Calculated properties

rev-vdW-DF2 predicts that MnRbSb in P4/nmm, tetragonal (fixed RbMnBi cell) has an average nearest-neighbor distance of 3.074 Å and a mean Sb-site bond distance (CN = 4) of 2.783 Å.
r2SCAN gives Ti6NbAl5 in P2/m (+1.5% shear strain between [100] and [010]) an average nearest-neighbor distance of 2.767 Å, a minimum distance from Al to its nearest neighbors of 2.758 Å and a first-shell Al bond distance (max.) of 3.027 Å.
PBEsol gives CuAl2-type iron digermanide (under +1.5% shear between [110] and [001]) an average nearest-neighbor distance of 2.484 Å, a minimum distance from Ge to its nearest neighbors of 2.498 Å and a first-shell Ge bond distance (max.) of 3.107 Å.
r2SCAN predicts that PdMg$_{2}$O$_{3}$ in Immm, orthorhombic (under +2.25% shear between [100] and [010]) has an average nearest-neighbor distance of 2.087 Å, a minimum distance from O to its nearest neighbors of 2.056 Å and a first-shell O bond distance (max.) of 2.282 Å.
r2SCAN gives PdNiHf$_{8}$ in P4/mmm, tetragonal (+2% axial strain along [110] at fixed cross-section) an average nearest-neighbor distance of 2.920 Å, a minimum distance from Hf to its nearest neighbors of 2.754 Å and a first-shell Hf bond distance (max.) of 3.570 Å.
r2SCAN gives Co$_{2}$SrO$_{3}$ in Cmmm, orthorhombic (under +1.12% shear between [001] and [010]) an average nearest-neighbor distance of 1.982 Å, a minimum distance from Sr to its nearest neighbors of 2.625 Å and a first-shell Sr bond distance (max.) of 2.671 Å.
r2SCAN+rVV10 predicts that Ge$_{2}$ZrF$_{8}$ in C2/m, monoclinic (+1% axial strain along [010] at fixed cross-section) has an average nearest-neighbor distance of 1.962 Å, a minimum distance from Zr to its nearest neighbors of 2.018 Å and a first-shell Zr bond distance (max.) of 2.038 Å.
HSE06 gives ordered Cd$_{0.4}$Zn$_{0.6}$Se in I$\bar{4}$m2, tetragonal (+3.6% equibiaxial strain in (001), other strain components zero) an average nearest-neighbor distance of 2.592 Å, a minimum distance from Zn to its nearest neighbors of 2.548 Å and a first-shell Zn bond distance (max.) of 2.551 Å.